Computed values

Compound; Symmetry; System; Method; Remark; Ionization energy [eV]; lab value
K5AuCl4(100) surface; C2/m; 12.9 Å thin film; HSE12s+SOC; -; 3.76; -
TaAsO5(100) surface; P4/n; 10.0 Å thin film; GGA-PBEsol; -; 7.68; -
ordered Hg0.6Zn0.4Te(100) surface; Imm2; 8.9 Å thin film; HSE12s; -; 5.55; -
Al2B4N5P; R3; 2D sheet, layer count 1; PBEsol+D3; doubtful; 5.41; -
BaMg2S3; Immm; (010) surface, 10.3 Å film; GGA-PBEsol; -; 4.90; -
Li3YAs2(10-10) surface; P-3m1; 10.9 Å thin film; r²SCAN; -; 4.01; -
BeZn2SeTe2(11-20) surface; P3m1; 8.2 Å thin film; DFT-LDA; -; 5.68; -
InAs (indium monoarsenide); P4_2/mnm; (001) slab, 6.5 Å thin film; WC; -; 4.87; InAs (F-43m): ionisation energy 5.31 eV (photothreshold)
CdAs2 (cadmium diarsenide); P2_1/c; (100) slab, 9.6 Å thin film; HSE; -; 4.53; -
Mg2Zn3SSe4(010) surface; Imm2; 8.1 Å thin film; HSE; -; 6.52; -
Li2AcBS4; I-42m; (100) surface, 12.6 Å film; HSE; -; 6.61; -
AgAlSe2 (silver aluminum diselenide); R-3m; (11-20) slab, 7.4 Å thin film; r²SCAN; -; 6.13; -
Ga3N2P(11-20) surface; P3m1; 10.2 Å thin film; r2SCAN+D3(BJ)-ATM; -; 4.80; -
SrMgZn2Si2(11-20) surface; P-3m1; 4.2 Å thin film; r²SCAN; -; 3.87; -
SrCuBi(11-20) surface; P6_3/mmc; 6.9 Å thin film; r²SCAN; -; 3.81; -
BaCoTe2O8(100) surface; C2/m; 8.5 Å thin film; r²SCAN; -; 6.10; -
CsMnVCl6(11-20) surface; P312; 12.6 Å thin film; r²SCAN; -; 6.18; -
CsRbPdSe2(010) surface; Imm2; 15.2 Å thin film; HSE12; -; 4.66; -
BeCN2(110) surface; I-42d; 13.6 Å thin film; GGA-PBEsol; -; 6.60; -
YAgS2(11-20) surface; P3m1; 8.0 Å thin film; r²SCAN; -; 5.42; -
Lu2Zr2O7(110) surface; C2/m; 10.9 Å thin film; GGA-PBEsol; -; 6.60; -
HfZrSSe3; Cm; 2D sheet, 3 ML; r2SCAN+D3(BJ); doubtful; 6.04; -
Cs2TlCl5; I4mm; (100) surface, 11.6 Å film; HSE; -; 7.97; -
MgGa2Te4; R-3m; 2D sheet, layer count 1; HSE06+D3; -; 4.91; -
Cs2WO2F4(010) surface; C2/m; 9.2 Å thin film; r²SCAN; -; 6.01; -
CdSn5Se6(010) surface; C2/m; 18.8 Å thin film; HISS; -; 4.70; -
Hg2SiTe4(101) surface; I-42m; 16.7 Å thin film; r2SCAN+rVV10+SOC; -; 5.37; -
Ag2SiTe3(010) surface; Cmc2_1; 11.4 Å thin film; HSE; -; 5.51; -
TiTaO4; P2/c; (001) surface, 10.0 Å film; r2SCAN+rVV10; -; 3.85; -
AuBiO2; -; (001)-oriented slab, roughly 12 angstroms thick, using the ordered phase's crystallographic axes; HISS; -; 5.52; -
LiBr; -; (11-20) film, about 8 Å thick, with Cl for the outermost Br; PBEsol+D3(BJ); -; 7.24; -
Mg2HgZnS4(100) surface; I-42m; 11.3 Å thin film; WC; -; 5.36; -